Compound	Symmetry	Case	Functional	Remark	Result
ordered Rb$_{0.5}$Na$_{0.5}$AlC$_2$N$_4$	#18	temperature: 300	DFT (r2SCAN)	-	Γ$_{4ph}$/Γ$_{total}$ of heat-carrying phonons at 300 K (r2SCAN, BTE) 28.3 %; phonon mean free path at which the normalized cumulative κ$_L$ reaches 0.5 (BTE with r2SCAN, T = 300 K) 3.6 nm
Ta2O3F3	C2/c	-	DFT (r2SCAN)	-	formation energy -3.2 eV/atom
As2Te3	P21/c	-	r2SCAN+rVV10	-	shear elastic modulus 9 GPa; Young's modulus 23 GPa
ordered Ba$_{0.8}$Sr$_{0.2}$O	#87	-	DFT (r2SCAN)	-	formation energy -2.8 eV/atom
ordered Cd$_{0.5}$Zn$_{0.5}$S$_2$	#81	-	DFT (r2SCAN)	-	calculated band gap 2.0 eV
Bi$_4$O$_4$TeS	#10	-	hybrid DFT (HSE06)	-	volume 19 Å3/atom
Pb$_4$CaTe$_5$	#139	-	r2SCAN+rVV10	-	density 7.39 g/cm3; formation energy with respect to competing phases 6 meV per atom; E$_{coh}$ 3.48 eV/atom
Al$_3$YO$_6$	#15	-	DFT (r2SCAN)	-	density 4.14 g/cm3; formation energy with respect to competing phases 42 meV per atom; E$_{coh}$ 6.64 eV/atom
Hg$_2$GeTe$_4$	#82	temperature: 600, bands: hse06, carriers: holes, doping: 19	AMSET without the carriers' screening of phonons (r2SCAN's bands fitted to HSE06's, with spin-orbit coupling)	-	μ$_p$ at 600 K from AMSET 53 cm2/V·s; AMSET-calculated p-type mobility at 600 K along the axis with the second-highest mobility 54 cm2/V·s; Fröhlich scattering fraction for holes in the impurity-free crystal at 600 K 93 %; 1/τ$_{POP}$ (holes, pure crystal, 600 K) 74.3 per ps; μ$_h$ (p = 10¹⁹ cm⁻³, 600 K, AMSET) 44 cm2/V·s; hole conductivity σ$_p$ from AMSET (10¹⁹ holes/cm³, 600 K) 71 S/cm
sodium metathioantimonite	#166	-	r2SCAN, of the electrons alone, at long wavelengths	-	birefringence 0.957; refractive index 2.955
Mo$_2$TaY$_5$O$_{16}$	#13	-	DFT (r2SCAN)	-	shear elastic modulus 56 GPa; Young's modulus 146 GPa
In$_3$TlS$_3$	#58	temperature: 300	Boltzmann equation in r2SCAN	-	direction-averaged lattice contribution to the thermal conductivity at 300 K from Boltzmann transport theory at the r2SCAN level 1.01 W/(m·K); lowest principal lattice thermal conductivity at 300 K from the phonon Boltzmann equation with r2SCAN force constants 0.55 W/(m·K); ratio of maximum to minimum directional lattice thermal conductivity at 300 K from the Boltzmann transport equation with the r2SCAN functional 3.03; r2SCAN Boltzmann-equation mean phonon linewidth relative to frequency at 300 K 2.62 %; off-diagonal share of the lattice thermal conductivity at 300 K from r2SCAN Boltzmann transport 11.24 %
AlBe$_2$CuSe$_4$	#82	-	DFT (r2SCAN)	-	formation energy -0.8 eV/atom
copper(I) borate	#167	temperature: 300	Boltzmann equation in r2SCAN+U	-	κ$_l$,avg at T = 300 K from r²SCAN+U 2.80 W/(m·K); r2SCAN+U BTE phonon thermal conductivity κ$_{ph}$ in the direction of poorest heat conduction at 300 K 1.31 W/(m·K); ratio of κ$_{ph}$ along the most conductive direction to that along the least conductive (300 K, Boltzmann equation, r²SCAN+U) 2.70; mean fractional linewidth ⟨Γ/ω⟩ at T = 300 K from the r2SCAN+U phonon Boltzmann equation 7.10 %; off-diagonal share of the phonon thermal conductivity at 300 K in an r2SCAN+U BTE calculation 24.00 %
ZnCrSe2	P-4m2	-	HSEsol	the magnetic order is undecided	net magnetic moment μ 1.0 Bohr magnetons per atom
GeSiAs2	Cm	-	HSE06 with spin-orbit coupling where it matters, at 300 K	-	n-type DOS effective mass m$_d$* at the HSE06 level 0.83 m_e